Simulation summary

At the r²SCAN+rVV10 level, aniline adsorbed on AlN(0001), with three F for every four top Al atoms (undissociated, 1.00 molecules/nm²) (remark: the slab has an unscreened polarization field; a bond of the surface opens) shows a shortest bond from adsorbate N to surface Al of 1.97 Å, a shortest hydrogen bond (N-H···F, from the adsorbate's H to the acceptor) of 2.17 Å, a largest change in C-N bond length on adsorption of 0.042 Å, a largest change in N-H bond length on adsorption of 0.022 Å and a largest change in C-C bond length on adsorption of 0.022 Å.